two-atom system of uncharged S and Tl in free space, lowest electronic state found, spin-unrestricted by scalar-relativistic PBE0 (remark: unlike r2SCAN's) → number of spin-up minus spin-down electrons with the atoms 0.3 Å apart 1
two-atom system of uncharged Y and In in free space, lowest electronic state found, spin-unrestricted by scalar-relativistic r²SCAN → number of spin-up minus spin-down electrons with the atoms 0.7 Å apart 4, number of spin-up minus spin-down electrons with the atoms 0.8 Å apart 2, number of spin-up minus spin-down electrons with the atoms 0.9 Å apart 2, number of spin-up minus spin-down electrons with the atoms 1 Å apart 2, number of spin-up minus spin-down electrons with the atoms 1.1 Å apart 2, number of spin-up minus spin-down electrons with the atoms 1.2 Å apart 2
two-atom system of uncharged Fe and Mo in free space, lowest electronic state found, spin-unrestricted by scalar-relativistic r²SCAN → number of spin-up minus spin-down electrons with the atoms 0.6 Å apart 4, number of spin-up minus spin-down electrons with the atoms 0.7 Å apart 2, number of spin-up minus spin-down electrons with the atoms 0.8 Å apart 2, number of spin-up minus spin-down electrons with the atoms 0.9 Å apart 2, number of spin-up minus spin-down electrons with the atoms 1 Å apart 2, number of spin-up minus spin-down electrons with the atoms 1.5 Å apart 2
an isolated pair of neutral Al and Ru atoms, lowest electronic state found, spin-unrestricted by scalar-relativistic Hartree-Fock (remark: unlike r2SCAN's) → number of spin-up minus spin-down electrons with the atoms 0.4 Å apart 3, number of spin-up minus spin-down electrons with the atoms 1.3 Å apart 3, number of spin-up minus spin-down electrons with the atoms 1.4 Å apart 3, number of spin-up minus spin-down electrons with the atoms 1.6 Å apart 3, number of spin-up minus spin-down electrons with the atoms 1.8 Å apart 3, number of spin-up minus spin-down electrons with the atoms 2 Å apart 3
two-atom system of uncharged Ti and Ga in free space, lowest electronic state found, spin-unrestricted by scalar-relativistic ωB97M-V (remark: unlike r2SCAN's) → number of spin-up minus spin-down electrons with the atoms 0.35 Å apart 1, number of spin-up minus spin-down electrons with the atoms 0.45 Å apart 1, number of spin-up minus spin-down electrons with the atoms 1.8 Å apart 1
an isolated pair of neutral Cd and Sn atoms, lowest electronic state found, spin-unrestricted by scalar-relativistic r²SCAN → number of spin-up minus spin-down electrons with the atoms 1.5 Å apart 2, number of spin-up minus spin-down electrons with the atoms 1.6 Å apart 2, number of spin-up minus spin-down electrons with the atoms 1.8 Å apart 2, number of spin-up minus spin-down electrons with the atoms 2 Å apart 2, number of spin-up minus spin-down electrons with the atoms 2.2 Å apart 2, number of spin-up minus spin-down electrons with the atoms 2.4 Å apart 2
two-atom system of uncharged Ar and V in free space, lowest electronic state found, spin-unrestricted by scalar-relativistic CCSD(T) (remark: unlike r2SCAN's) → number of spin-up minus spin-down electrons with the atoms 0.25 Å apart 1, number of spin-up minus spin-down electrons with the atoms 1.1 Å apart 3, number of spin-up minus spin-down electrons with the atoms 1.3 Å apart 3, number of spin-up minus spin-down electrons with the atoms 1.4 Å apart 3, number of spin-up minus spin-down electrons with the atoms 1.5 Å apart 3, number of spin-up minus spin-down electrons with the atoms 1.6 Å apart 3
isolated Y⁰–Y⁰ atom pair, lowest electronic state found, spin-unrestricted by scalar-relativistic MP2 (remark: unlike r2SCAN's) → number of spin-up minus spin-down electrons with the atoms 1.8 Å apart 0.00, number of spin-up minus spin-down electrons with the atoms 2.4 Å apart 0.00
two-atom system of uncharged Sr and Te in free space, lowest electronic state found, spin-unrestricted by scalar-relativistic r²SCAN → number of spin-up minus spin-down electrons with the atoms 2.4 Å apart 0.00, number of spin-up minus spin-down electrons with the atoms 2.6 Å apart 0.00
two-atom system of uncharged Li and Tc in free space, lowest electronic state found, spin-unrestricted by scalar-relativistic CCSD(T) (remark: unlike r2SCAN's) → number of spin-up minus spin-down electrons with the atoms 1.4 Å apart 2
two-atom system of uncharged Sr and Re in free space, lowest electronic state found, spin-unrestricted by scalar-relativistic Hartree-Fock (remark: unlike r2SCAN's) → number of spin-up minus spin-down electrons with the atoms 0.35 Å apart 5, number of spin-up minus spin-down electrons with the atoms 1.8 Å apart 3, number of spin-up minus spin-down electrons with the atoms 2.4 Å apart 5, number of spin-up minus spin-down electrons with the atoms 2.6 Å apart 5
two-atom system of uncharged Ca and Ba in free space, lowest electronic state found, spin-unrestricted by scalar-relativistic r²SCAN → number of spin-up minus spin-down electrons with the atoms 1.1 Å apart 4, number of spin-up minus spin-down electrons with the atoms 1.2 Å apart 4, number of spin-up minus spin-down electrons with the atoms 1.3 Å apart 4, number of spin-up minus spin-down electrons with the atoms 1.4 Å apart 4, number of spin-up minus spin-down electrons with the atoms 1.6 Å apart 2, number of spin-up minus spin-down electrons with the atoms 1.8 Å apart 2
two-atom system of uncharged Sb and W in free space, lowest electronic state found, spin-unrestricted by scalar-relativistic ωB97M-V (remark: unlike r2SCAN's) → number of spin-up minus spin-down electrons with the atoms 0.4 Å apart 3
two-atom system of uncharged Si and Zn in free space, lowest electronic state found, spin-unrestricted by scalar-relativistic r²SCAN → number of spin-up minus spin-down electrons with the atoms 0.8 Å apart 2, number of spin-up minus spin-down electrons with the atoms 0.9 Å apart 2, number of spin-up minus spin-down electrons with the atoms 1 Å apart 2, number of spin-up minus spin-down electrons with the atoms 1.1 Å apart 2, number of spin-up minus spin-down electrons with the atoms 1.2 Å apart 2, number of spin-up minus spin-down electrons with the atoms 1.3 Å apart 2
two-atom system of uncharged N and Cu in free space, lowest electronic state found, spin-unrestricted by scalar-relativistic r²SCAN → number of spin-up minus spin-down electrons with the atoms 0.9 Å apart 2, number of spin-up minus spin-down electrons with the atoms 1 Å apart 2, number of spin-up minus spin-down electrons with the atoms 1.1 Å apart 2, number of spin-up minus spin-down electrons with the atoms 1.2 Å apart 2, number of spin-up minus spin-down electrons with the atoms 1.3 Å apart 2, number of spin-up minus spin-down electrons with the atoms 1.4 Å apart 2
two-atom system of uncharged S and Mn in free space, lowest electronic state found, spin-unrestricted by scalar-relativistic r²SCAN → number of spin-up minus spin-down electrons with the atoms 1.8 Å apart 5
an isolated pair of neutral Xe and Ta atoms, lowest electronic state found, spin-unrestricted by scalar-relativistic CCSD(T) (remark: unlike r2SCAN's) → number of spin-up minus spin-down electrons with the atoms 1.8 Å apart 3, number of spin-up minus spin-down electrons with the atoms 2 Å apart 3, number of spin-up minus spin-down electrons with the atoms 2.2 Å apart 3, number of spin-up minus spin-down electrons with the atoms 2.4 Å apart 3, number of spin-up minus spin-down electrons with the atoms 2.6 Å apart 3, number of spin-up minus spin-down electrons with the atoms 2.8 Å apart 3
two-atom system of uncharged V and Mn in free space, lowest electronic state found, spin-unrestricted by scalar-relativistic MP2 (remark: less sure, as one determinant describes the pair poorly; unlike r2SCAN's) → number of spin-up minus spin-down electrons with the atoms 1.4 Å apart 2
two-atom system of uncharged Cr and Bi in free space, lowest electronic state found, spin-unrestricted by scalar-relativistic Hartree-Fock (remark: unlike r2SCAN's) → number of spin-up minus spin-down electrons with the atoms 1.1 Å apart 3, number of spin-up minus spin-down electrons with the atoms 1.2 Å apart 5
two-atom system of uncharged N and Os in free space, lowest electronic state found, spin-unrestricted by scalar-relativistic r²SCAN → number of spin-up minus spin-down electrons with the atoms 0.2 Å apart 1, number of spin-up minus spin-down electrons with the atoms 0.25 Å apart 1, number of spin-up minus spin-down electrons with the atoms 0.3 Å apart 1, number of spin-up minus spin-down electrons with the atoms 0.35 Å apart 1, number of spin-up minus spin-down electrons with the atoms 0.4 Å apart 1, number of spin-up minus spin-down electrons with the atoms 0.45 Å apart 1
two-atom system of uncharged Zr and Pb in free space, lowest electronic state found, spin-unrestricted by scalar-relativistic CCSD(T) (remark: less sure, as one determinant describes the pair poorly; unlike r2SCAN's) → number of spin-up minus spin-down electrons with the atoms 1.8 Å apart 0.00
two-atom system of uncharged Ca and As in free space, lowest electronic state found, spin-unrestricted by scalar-relativistic r²SCAN → number of spin-up minus spin-down electrons with the atoms 0.2 Å apart 1, number of spin-up minus spin-down electrons with the atoms 0.25 Å apart 1, number of spin-up minus spin-down electrons with the atoms 0.3 Å apart 1, number of spin-up minus spin-down electrons with the atoms 0.35 Å apart 1, number of spin-up minus spin-down electrons with the atoms 0.4 Å apart 1, number of spin-up minus spin-down electrons with the atoms 0.45 Å apart 3
two-atom system of uncharged Zn and Cs in free space, lowest electronic state found, spin-unrestricted by scalar-relativistic r²SCAN → number of spin-up minus spin-down electrons with the atoms 1.3 Å apart 1, number of spin-up minus spin-down electrons with the atoms 1.4 Å apart 1, number of spin-up minus spin-down electrons with the atoms 1.5 Å apart 1, number of spin-up minus spin-down electrons with the atoms 1.6 Å apart 1, number of spin-up minus spin-down electrons with the atoms 1.8 Å apart 1, number of spin-up minus spin-down electrons with the atoms 2 Å apart 1
two-atom system of uncharged Nb and Rh in free space, lowest electronic state found, spin-unrestricted by scalar-relativistic r²SCAN → number of spin-up minus spin-down electrons with the atoms 1.5 Å apart 2
two-atom system of uncharged As and Tc in free space, lowest electronic state found, spin-unrestricted by scalar-relativistic Hartree-Fock (remark: unlike r2SCAN's) → number of spin-up minus spin-down electrons with the atoms 0.3 Å apart 2, number of spin-up minus spin-down electrons with the atoms 0.8 Å apart 2, number of spin-up minus spin-down electrons with the atoms 0.9 Å apart 2, number of spin-up minus spin-down electrons with the atoms 1 Å apart 2, number of spin-up minus spin-down electrons with the atoms 1.1 Å apart 2, number of spin-up minus spin-down electrons with the atoms 1.2 Å apart 2
two-atom system of uncharged Cl and Br in free space, lowest electronic state found, spin-unrestricted by scalar-relativistic r²SCAN → number of spin-up minus spin-down electrons with the atoms 0.5 Å apart 4, number of spin-up minus spin-down electrons with the atoms 0.6 Å apart 4, number of spin-up minus spin-down electrons with the atoms 0.7 Å apart 4, number of spin-up minus spin-down electrons with the atoms 0.8 Å apart 0.00, number of spin-up minus spin-down electrons with the atoms 0.9 Å apart 0.00, number of spin-up minus spin-down electrons with the atoms 1 Å apart 0.00
two-atom system of uncharged Mn and Lu in free space, lowest electronic state found, spin-unrestricted by scalar-relativistic Hartree-Fock (remark: unlike r2SCAN's) → number of spin-up minus spin-down electrons with the atoms 1.8 Å apart 4
two-atom system of uncharged Ge and Sb in free space, lowest electronic state found, spin-unrestricted by scalar-relativistic r²SCAN → number of spin-up minus spin-down electrons with the atoms 0.8 Å apart 1, number of spin-up minus spin-down electrons with the atoms 0.9 Å apart 1, number of spin-up minus spin-down electrons with the atoms 1 Å apart 1, number of spin-up minus spin-down electrons with the atoms 1.1 Å apart 1, number of spin-up minus spin-down electrons with the atoms 1.2 Å apart 1, number of spin-up minus spin-down electrons with the atoms 1.3 Å apart 1
an isolated pair of neutral N and Pb atoms, lowest electronic state found, spin-unrestricted by scalar-relativistic r²SCAN → number of spin-up minus spin-down electrons with the atoms 0.5 Å apart 1, number of spin-up minus spin-down electrons with the atoms 0.6 Å apart 1, number of spin-up minus spin-down electrons with the atoms 0.7 Å apart 1, number of spin-up minus spin-down electrons with the atoms 0.8 Å apart 1, number of spin-up minus spin-down electrons with the atoms 0.9 Å apart 1, number of spin-up minus spin-down electrons with the atoms 1 Å apart 1
an isolated pair of neutral Ar and Ru atoms, lowest electronic state found, spin-unrestricted by scalar-relativistic r²SCAN → number of spin-up minus spin-down electrons with the atoms 0.7 Å apart 0.00, number of spin-up minus spin-down electrons with the atoms 0.8 Å apart 0.00, number of spin-up minus spin-down electrons with the atoms 0.9 Å apart 0.00, number of spin-up minus spin-down electrons with the atoms 1 Å apart 2, number of spin-up minus spin-down electrons with the atoms 1.1 Å apart 2, number of spin-up minus spin-down electrons with the atoms 1.2 Å apart 2
an isolated pair of neutral N and Lu atoms, lowest electronic state found, spin-unrestricted by scalar-relativistic r²SCAN (remark: spin-contaminated, so the true ground state's may differ) → number of spin-up minus spin-down electrons with the atoms 1 Å apart 0.00, number of spin-up minus spin-down electrons with the atoms 1.1 Å apart 0.00, number of spin-up minus spin-down electrons with the atoms 1.2 Å apart 0.00, number of spin-up minus spin-down electrons with the atoms 1.5 Å apart 0.00, number of spin-up minus spin-down electrons with the atoms 1.6 Å apart 0.00
two-atom system of uncharged Br and Os in free space, lowest electronic state found, spin-unrestricted by scalar-relativistic ωB97M-V (remark: unlike r2SCAN's) → number of spin-up minus spin-down electrons with the atoms 1.5 Å apart 1